Calculated properties

Crystal & System & Theory & Remark & Highest occupied level with respect to that of the wurtzite film, using the anions for alignment [eV] & Bottom of the conduction band relative to that in the wurtzite film after aligning at the anion sites [eV] \\
\hline
Lu-doped layered hexagonal AlN (16.7% of cation sites, layers held flat) & clamped to the wurtzite phase's (0001) plane at -3% biaxial strain, one quasi-random Al40Lu8N48 cell & HSE06 on r2SCAN+rVV10 geometries & not checked against measurements & 0.98 & -0.13 \\
Sc-doped layered hexagonal AlN (27.1% of cation sites, layers held flat) & clamped to the wurtzite phase's (0001) plane at -1% biaxial strain, one quasi-random Al35Sc13N48 cell & HSE06 on r2SCAN+rVV10 geometries & not checked against measurements & 1.65 & -0.51 \\
B-doped layered hexagonal GaN (16.7% of cation sites, layers held flat) & clamped to the wurtzite phase's (0001) plane at -2% biaxial strain, one quasi-random Ga40B8N48 cell & HSE06 on r2SCAN+rVV10 geometries & not checked against measurements & -0.25 & -0.65 \\
B-doped layered hexagonal Al$_{0.75}$Sc$_{0.25}$N (8.33% of cation sites, layers held flat) & clamped to the wurtzite phase's (0001) plane at +2% biaxial strain, one quasi-random Al32Sc12B4N48 cell & HSE06 on r2SCAN+rVV10 geometries & not checked against measurements & 0.32 & -0.02 \\
layered hexagonal ZnO with buckling suppressed by constraint & clamped to the wurtzite phase's (0001) plane at +3% biaxial strain & HSE06 on r2SCAN+rVV10 geometries & not checked against measurements & 0.08 & 0.37 \\
layered hexagonal GaN with buckling suppressed by constraint & clamped to the wurtzite phase's (0001) plane at 0% biaxial strain & HSE06 on r2SCAN+rVV10 geometries & not checked against measurements & 0.22 & 0.26 \\
In-doped layered hexagonal GaN (33.3% of cation sites, layers held flat) & clamped to the wurtzite phase's (0001) plane at -2% biaxial strain, one quasi-random Ga32In16N48 cell & HSE06 on r2SCAN+rVV10 geometries & not checked against measurements & -0.29 & -0.23 \\
B-doped layered hexagonal AlN (8.33% of cation sites, layers held flat) & clamped to the wurtzite phase's (0001) plane at +1% biaxial strain, one quasi-random Al44B4N48 cell & HSE06 on r2SCAN+rVV10 geometries & not checked against measurements & 1.05 & 0.32 \\